With SG4, we obtain for the (101) surface of Rh2NiGa3 (P4/mmm) (11.3 Å film) (remark: doubtful: it includes the strain energy of another functional's geometry) a specific surface energy of 2.12 J/m^2.
With r2SCAN, we obtain for the (110) surface of Co4CuGa5 (P4/mmm) (4.0 Å film) a specific surface energy of 1.26 J/m^2.
With HSE06, we obtain for the (0001) facet of TaSn$_{2}$ (P6$_{2}$22) (12.3 Å film) (remark: doubtful: it includes the strain energy of another functional's geometry) a specific surface energy of 1.41 J/m^2.
Calculations on the (110) facet of VMoFe$_{2}$ (P4/mmm) (7.7 Å film) with PBEsol yield a specific surface energy of 3.12 J/m^2.
With r2SCAN+SOC, we obtain for the (001) surface of LaAu4 (I4/mmm) (4.8 Å film) a specific surface energy of 0.90 J/m^2.
With PBEsol, we obtain for the (001) facet of Sc$_{4}$AsSe$_{4}$ (I4/m) (8.1 Å film) a specific surface energy of 0.46 J/m^2.
Calculations on the (101) surface of CrIr (P4/mmm) (4.3 Å film) with HSE06 (remark: doubtful: it includes the strain energy of another functional's geometry) yield a specific surface energy of 2.56 J/m^2.
With PBEsol, we obtain for the (11$\bar{2}$0) facet of Co$_{3}$Ag$_{3}$Cu (R3m) (4.0 Å film) a specific surface energy of 1.60 J/m^2.
With PET-OMAD-S (machine-learned potential), we obtain for the (010) surface of Tl4InI5 (Immm) (10.3 Å film) a specific surface energy of 0.09 J/m^2.
Calculations on the (100) facet of Ca$_{2}$Ni$_{2}$Ga$_{3}$ (C2/m) (13.4 Å film) with r2SCAN yield a specific surface energy of 1.06 J/m^2.
With PBEsol, we obtain for the (110) surface of TiTaWAl (P4mm) (4.6 Å film) a specific surface energy of 2.44 J/m^2.
With r2SCAN, we obtain for the (100) surface of CoIn5 (I4/mcm) (10.4 Å film) (remark: doubtful: it includes the strain energy of another functional's geometry) a specific surface energy of 0.59 J/m^2.
Calculations on the (110) facet of GeSiC (I4$_{1}$md) (5.9 Å film) with rev-vdW-DF2 (remark: doubtful: it includes the strain energy of another functional's geometry) yield a specific surface energy of 1.83 J/m^2.
With PBEsol, we obtain for the (10$\bar{1}$0) facet of Y$_{3}$NiCu$_{2}$Al$_{3}$ (P$\bar{6}$2m) (12.0 Å film) a specific surface energy of 1.54 J/m^2.
Calculations on the (001) facet of RuAl$_{2}$ (I4/mmm) (12.6 Å film) with WC (remark: doubtful: it includes the strain energy of another functional's geometry) yield a specific surface energy of 1.75 J/m^2.
With PET-OMat-S (machine-learned potential), we obtain for the (311) facet of L12 FePd$_{3}$ (6.9 Å film) a specific surface energy of 1.65 J/m^2.